Simulation summary

Q: What does r2SCAN+rVV10 give for InCs₆As₃ [No. 11]?
A: The ω_max is 224 1/cm, the highest LO phonon frequency at Γ is 224 1/cm, the phonon band centre is 76 1/cm, the Debye temperature from the mean phonon frequency is 146 K, the largest gap in the phonon spectrum is 63 1/cm and the ZPVE is 14.2 meV/atom.

Q: What does r2SCAN+rVV10 give for MgBa₂P₂ [No. 36]?
A: The ω_max is 335 1/cm, the highest LO phonon frequency at Γ is 335 1/cm, the phonon band centre is 163 1/cm, the Debye temperature from the mean phonon frequency is 313 K, the largest gap in the phonon spectrum is 27 1/cm and the ZPVE is 30.3 meV/atom.

Q: What does r²SCAN give for SnNbS2 [P63/mmc]?
A: The ω_max is 420 1/cm, the phonon band centre is 218 1/cm, the Debye temperature from the mean phonon frequency is 418 K, the largest gap in the phonon spectrum is 63 1/cm, the ZPVE is 40.5 meV/atom and the specific isochoric heat capacity cv at T = 298 K is 0.323 J/(g K).

Q: What does r2SCAN+U give for MnCoBi₂O₆ [No. 15]?
A: The ω_max is 629 1/cm, the phonon band centre is 309 1/cm, the Debye temperature from the mean phonon frequency is 593 K, the largest gap in the phonon spectrum is 0 1/cm, the ZPVE is 57.5 meV/atom and the specific isochoric heat capacity cv at T = 298 K is 0.321 J/(g K).

Q: What does r2SCAN+rVV10 give for Cs2MnTiSe4 [Fddd]?
A: The ω_max is 373 1/cm, the highest LO phonon frequency at Γ is 373 1/cm, the phonon band centre is 131 1/cm, the Debye temperature from the mean phonon frequency is 252 K, the largest gap in the phonon spectrum is 72 1/cm and the ZPVE is 24.4 meV/atom.

Task: estimate the r²SCAN result for V₂SnCaO₈ [No. 12].
Answer: ω_max 1016 1/cm, highest LO phonon frequency at Γ 1016 1/cm, phonon band centre 400 1/cm, Debye temperature from the mean phonon frequency 767 K, largest gap in the phonon spectrum 177 1/cm and ZPVE 74.4 meV/atom

Task: estimate the r2SCAN+rVV10 result for In(IO₃)₃ (indium(III) iodate) [No. 148].
Answer: ω_max 858 1/cm, highest LO phonon frequency at Γ 846 1/cm, phonon band centre 349 1/cm, Debye temperature from the mean phonon frequency 669 K, largest gap in the phonon spectrum 249 1/cm and ZPVE 64.9 meV/atom

Task: estimate the r2SCAN+rVV10 result for CdIn4P4Se [R3m].
Answer: ω_max 341 1/cm, highest LO phonon frequency at Γ 339 1/cm, phonon band centre 189 1/cm, Debye temperature from the mean phonon frequency 363 K, largest gap in the phonon spectrum 70 1/cm and ZPVE 35.2 meV/atom

Q: What does r2SCAN+U give for NiGeF₆ [No. 148]?
A: The ω_max is 697 1/cm, the highest LO phonon frequency at Γ is 694 1/cm, the phonon band centre is 328 1/cm, the Debye temperature from the mean phonon frequency is 630 K, the largest gap in the phonon spectrum is 58 1/cm and the ZPVE is 61.1 meV/atom.

Q: What does r²SCAN give for cubic antiperovskite Ca₃GeO (remark: has imaginary modes; may be too low, without LO-TO splitting)?
A: The ω_max is 436 1/cm.

Q: What does r²SCAN give for TlIO₃ (thallium iodate) [No. 160]?
A: The ω_max is 789 1/cm, the highest LO phonon frequency at Γ is 787 1/cm, the phonon band centre is 260 1/cm, the Debye temperature from the mean phonon frequency is 498 K, the largest gap in the phonon spectrum is 327 1/cm and the ZPVE is 48.3 meV/atom.

Q: What does r²SCAN give for epsilon1-tricopper germanide [No. 59]?
A: The ω_max is 243 1/cm, the phonon band centre is 146 1/cm, the Debye temperature from the mean phonon frequency is 280 K, the largest gap in the phonon spectrum is 0 1/cm, the ZPVE is 27.2 meV/atom and the specific isochoric heat capacity cv at T = 298 K is 0.362 J/(g K).

Task: estimate the r2SCAN+rVV10 result for CsGdCdTe3 [Cmcm].
Answer: ω_max 170 1/cm, highest LO phonon frequency at Γ 170 1/cm, phonon band centre 88 1/cm, Debye temperature from the mean phonon frequency 170 K, largest gap in the phonon spectrum 0 1/cm and ZPVE 16.4 meV/atom

Q: What does r²SCAN give for spinel Al₅CuS₈?
A: The ω_max is 488 1/cm, the highest LO phonon frequency at Γ is 486 1/cm, the phonon band centre is 273 1/cm, the Debye temperature from the mean phonon frequency is 524 K, the largest gap in the phonon spectrum is 7 1/cm and the ZPVE is 50.8 meV/atom.

Q: What does r2SCAN+rVV10 give for Bi2MgF12 [P-1]?
A: The ω_max is 624 1/cm, the highest LO phonon frequency at Γ is 624 1/cm, the phonon band centre is 282 1/cm, the Debye temperature from the mean phonon frequency is 541 K, the largest gap in the phonon spectrum is 64 1/cm and the ZPVE is 52.4 meV/atom.

Q: What does r2SCAN+rVV10 give for BeHg₃Se₄ [No. 121] (remark: may be too low, without LO-TO splitting)?
A: The ω_max is 465 1/cm.

Q: What does r²SCAN give for Al₃Pt₅ [No. 55]?
A: The ω_max is 368 1/cm, the phonon band centre is 169 1/cm, the Debye temperature from the mean phonon frequency is 324 K, the largest gap in the phonon spectrum is 9 1/cm, the ZPVE is 31.4 meV/atom and the specific isochoric heat capacity cv at T = 298 K is 0.176 J/(g K).

Task: estimate the r²SCAN result for KBaPO₄ (potassium barium orthophosphate) [No. 62].
Answer: ω_max 1100 1/cm, highest LO phonon frequency at Γ 1099 1/cm, phonon band centre 386 1/cm, Debye temperature from the mean phonon frequency 741 K, largest gap in the phonon spectrum 349 1/cm and ZPVE 71.8 meV/atom

Q: What does r2SCAN+rVV10 give for orthorhombic silicon diarsenide?
A: The ω_max is 445 1/cm, the phonon band centre is 225 1/cm, the Debye temperature from the mean phonon frequency is 431 K, the largest gap in the phonon spectrum is 97 1/cm, the ZPVE is 41.8 meV/atom and the specific isochoric heat capacity cv at T = 298 K is 0.373 J/(g K).

Q: What does r²SCAN give for CrEuTeO₆ [No. 163] (remark: may be too low, without LO-TO splitting)?
A: The ω_max is 692 1/cm.

Q: What does r²SCAN give for Bi₂La₄O₉ [No. 1]?
A: The ω_max is 604 1/cm, the highest LO phonon frequency at Γ is 604 1/cm, the phonon band centre is 253 1/cm, the Debye temperature from the mean phonon frequency is 485 K, the largest gap in the phonon spectrum is 22 1/cm and the ZPVE is 47.0 meV/atom.

Q: What does r2SCAN+U give for kosmochlor (CrNaSi₂O₆)?
A: The ω_max is 1160 1/cm, the highest LO phonon frequency at Γ is 1160 1/cm, the phonon band centre is 486 1/cm, the Debye temperature from the mean phonon frequency is 933 K, the largest gap in the phonon spectrum is 96 1/cm and the ZPVE is 90.5 meV/atom.

Q: What does r2SCAN+U give for FeAg₂F₆ [No. 12] (remark: has imaginary modes; may be too low, without LO-TO splitting)?
A: The ω_max is 505 1/cm.

Q: What does r2SCAN+U give for ordered inverse spinel manganese orthotitanate?
A: The ω_max is 685 1/cm, the highest LO phonon frequency at Γ is 685 1/cm, the phonon band centre is 335 1/cm, the Debye temperature from the mean phonon frequency is 642 K, the largest gap in the phonon spectrum is 0 1/cm and the ZPVE is 62.3 meV/atom.

Q: What does r2SCAN+rVV10 give for VAgRb₂Se₄ [No. 70]?
A: The ω_max is 373 1/cm, the highest LO phonon frequency at Γ is 371 1/cm, the phonon band centre is 132 1/cm, the Debye temperature from the mean phonon frequency is 254 K, the largest gap in the phonon spectrum is 117 1/cm and the ZPVE is 24.6 meV/atom.

Task: estimate the r²SCAN result for BeCdO₂ [No. 33].
Answer: ω_max 863 1/cm, highest LO phonon frequency at Γ 863 1/cm, phonon band centre 421 1/cm, Debye temperature from the mean phonon frequency 808 K, largest gap in the phonon spectrum 88 1/cm and ZPVE 78.3 meV/atom

Task: estimate the r²SCAN result for schaurteite (Ca₃Ge(SO₄)₂(OH)₆·3H₂O).
Answer: ω_max 3624 1/cm, highest LO phonon frequency at Γ 3624 1/cm, phonon band centre 871 1/cm, Debye temperature from the mean phonon frequency 1670 K, largest gap in the phonon spectrum 1816 1/cm and ZPVE 161.9 meV/atom

Task: estimate the r2SCAN+rVV10 result for SnThI₆ [No. 163].
Answer: ω_max 162 1/cm, phonon band centre 71 1/cm, Debye temperature from the mean phonon frequency 137 K, largest gap in the phonon spectrum 0 1/cm, ZPVE 13.3 meV/atom and specific isochoric heat capacity cv at T = 298 K 0.177 J/(g K)

Task: estimate the r²SCAN result for MoTaN [No. 129].
Answer: ω_max 604 1/cm, phonon band centre 305 1/cm, Debye temperature from the mean phonon frequency 584 K, largest gap in the phonon spectrum 138 1/cm, ZPVE 56.7 meV/atom and specific isochoric heat capacity cv at T = 298 K 0.209 J/(g K)

Q: What does r²SCAN give for YBS₃ [No. 14]?
A: The ω_max is 901 1/cm, the highest LO phonon frequency at Γ is 901 1/cm, the phonon band centre is 308 1/cm, the Debye temperature from the mean phonon frequency is 590 K, the largest gap in the phonon spectrum is 340 1/cm and the ZPVE is 57.2 meV/atom.

Q: What does r²SCAN give for double perovskite BiLaSr₂O₆?
A: The ω_max is 625 1/cm, the phonon band centre is 264 1/cm, the Debye temperature from the mean phonon frequency is 506 K, the largest gap in the phonon spectrum is 82 1/cm, the ZPVE is 49.1 meV/atom and the specific isochoric heat capacity cv at T = 298 K is 0.343 J/(g K).

Task: estimate the r²SCAN result for Hf₂Ag₃F₁₄ [No. 2].
Answer: ω_max 632 1/cm, highest LO phonon frequency at Γ 629 1/cm, phonon band centre 249 1/cm, Debye temperature from the mean phonon frequency 477 K, largest gap in the phonon spectrum 9 1/cm and ZPVE 46.3 meV/atom